Simulation summary

rigid-ion Morse (force field) gives a (110) slab of ordered Sn0.5Ge0.5O2 [I4_1md] (4.7 Å film) a surface formation energy of 2.0 J m-2.
PET-OMat-S (machine-learned potential) predicts that a (110) slab of CsCl-type SmCd (5.4 Å film) has a surface formation energy of 0.8 J m-2.
PET-OMat-S (machine-learned potential) gives a (11-20) slab of YAuGe [P6_3mc] (8.8 Å film) a surface formation energy of 1.2 J m-2.
r2SCAN meta-GGA gives a (11-20) slab of K2PtSi2 [P-3m1] (5.7 Å film) (remark: doubtful: the cells may differ in a second way, such as a distortion that only some of them made, so their differences needn't come from the stated change) a surface formation energy of 0.2 J m-2.
GGA-PBE predicts that the (001) surface of LiMgN [Pnma] (7.5 Å film) (remark: doubtful: it includes the strain energy of another functional's geometry) has a surface formation energy of 1.9 J m-2.
GGA-PBEsol predicts that a (110) slab of YInN2 [P4/mmm] (9.6 Å film) (remark: doubtful: it includes the strain energy of another functional's geometry) has a surface formation energy of 1.0 J m-2.
WC gives a (11-20) slab of LiAlPI [R3m] (6.3 Å film) (remark: doubtful: it includes the strain energy of another functional's geometry) a surface formation energy of -0.2 J m-2.
PET-OMat-S (machine-learned potential) gives the (010) surface of CeLaAl2Si2 [Imm2] (4.3 Å film) a surface formation energy of 0.9 J m-2.
PBE+D3(BJ) predicts that a (11-20) slab of ordered Mg0.5Zn0.5Se [P3m1] (10.4 Å film) (remark: doubtful: it includes the strain energy of another functional's geometry) has a surface formation energy of 0.5 J m-2.
GGA-PBE predicts that a (110) slab of NaCl-type rubidium hydride (12.6 Å film) (remark: doubtful: it includes the strain energy of another functional's geometry) has a surface formation energy of 0.3 J m-2.
GGA-PBEsol predicts that a (010) slab of CoCuSi2 [Pmc2_1] (5.6 Å film) has a surface formation energy of 1.8 J m-2.
GGA-PBE gives the (010) surface of ZrTiSi2 [Pmn21] (6.7 Å film) (remark: doubtful: it includes the strain energy of another functional's geometry) a surface formation energy of 2.4 J m-2.